First-principles data

WC predicts that Ge(0001) surface (P6₃/mmc, No. 194) (17.4 Å thick film) has a density of states within about 0.2 eV of the Fermi level of 0.372 states/eV per atom.
DFT-LDA gives CrB₄(110) surface (Immm, No. 71) (4.9 Å thick film) a density of states within about 0.2 eV of the Fermi level of 0.511 states/eV per atom.
r²SCAN predicts that a thin film exposing the (100) face of In₄CuAg (about 10 Å thick, with tin in place of the outermost indium) has a density of states within about 0.2 eV of the Fermi level of 0.473 states/eV per atom.
r²SCAN+rVV10 predicts that SnVSe₄ (C2/m, No. 12) has a density of states within about 0.2 eV of the Fermi level of 0.548 states/eV per atom, a spin polarisation near the Fermi level of 49.36 % and a largest spin moment on one atom of 1.437 μB.
r²SCAN gives the (100) surface of Ti2IrNiSi2 (Pmn21) (7.4 Å film) a density of states within about 0.2 eV of the Fermi level of 0.722 states/eV per atom.
GGA-PBE predicts that rutile-type IrO₂(100) surface (11.2 Å thick film) has a density of states within about 0.2 eV of the Fermi level of 0.802 states/eV per atom.
WC predicts that a (111) film of PdCd3 (about 7 Å thick) has a density of states within about 0.2 eV of the Fermi level of 0.446 states/eV per atom.
r²SCAN predicts that a thin film exposing the (001) face of In (about 7 Å thick, with iron in place of the outermost indium) (remark: doubtful) has a density of states within about 0.2 eV of the Fermi level of 0.549 states/eV per atom.
GGA-PBEsol gives PtCoSi₄(112̄0) surface (R3̄m, No. 166) (3.9 Å thick film) a density of states within about 0.2 eV of the Fermi level of 0.490 states/eV per atom.
WC gives Mo₃TaTi₂(010) surface (Cmmm, No. 65) (4.6 Å thick film) a density of states within about 0.2 eV of the Fermi level of 1.414 states/eV per atom.
r²SCAN predicts that Zr₃Hf₃SiC₂N₃(010) surface (Cm, No. 8) (5.0 Å thick film) has a density of states within about 0.2 eV of the Fermi level of 0.352 states/eV per atom.
vdW-DF-cx predicts that the (001) surface of Pd3Ni (C2/c) (4.4 Å film) has a density of states within about 0.2 eV of the Fermi level of 1.693 states/eV per atom, a spin polarisation near the Fermi level of -66.71 % and a largest spin moment on one atom of 0.998 μB.
RPBE gives GaFe₂N₃(010) surface (Imm2, No. 44) (18.9 Å thick film) (remark: doubtful) a density of states within about 0.2 eV of the Fermi level of 0.550 states/eV per atom.
revPBE gives SnVH(112̄0) surface (P6̄m2, No. 187) (8.1 Å thick film) a density of states within about 0.2 eV of the Fermi level of 0.743 states/eV per atom.
GGA-PBEsol gives a (11-20) film of HfNbC2 (about 8 Å thick ({110} on the underlying cubic axes)) a density of states within about 0.2 eV of the Fermi level of 0.285 states/eV per atom.
GGA-PBEsol predicts that Bi₃AuGa₂(112̄0) surface (P6/mmm, No. 191) (10.9 Å thick film) (remark: doubtful) has a density of states within about 0.2 eV of the Fermi level of 0.398 states/eV per atom.
r²SCAN gives W₇Ti(010) surface (Cmmm, No. 65) (6.7 Å thick film) a density of states within about 0.2 eV of the Fermi level of 0.969 states/eV per atom.
r²SCAN gives a two-dimensional crystal of CoNbTe₂ (P2₁/c, No. 14) (1-layer) a density of states within about 0.2 eV of the Fermi level of 0.697 states/eV per atom.
GGA-PBEsol gives the (10-10) surface of hcp Ru (P63/mmc) (4.7 Å film) a density of states within about 0.2 eV of the Fermi level of 1.511 states/eV per atom.
GGA-PBEsol gives MoHfSi(100) surface (Pnma, No. 62) (3.5 Å thick film) a density of states within about 0.2 eV of the Fermi level of 0.899 states/eV per atom.
r²SCAN gives NbSi₂C₃(112̄0) surface (P3m1, No. 156) (9.4 Å thick film) a density of states within about 0.2 eV of the Fermi level of 0.184 states/eV per atom.
GGA-PBE gives the (001) surface of marcasite FeTe2 (Pnnm) (9.7 Å film) (remark: doubtful) a density of states within about 0.2 eV of the Fermi level of 0.855 states/eV per atom.
r²SCAN gives InBAsBi (R3m, No. 160) a density of states within about 0.2 eV of the Fermi level of 0.047 states/eV per atom.
GGA-PBEsol predicts that ordered TiSi₀.₅Ge₀.₅ (C2/m, No. 12) has a density of states within about 0.2 eV of the Fermi level of 0.546 states/eV per atom and a mean Fermi velocity of 3.374 10⁵ m/s.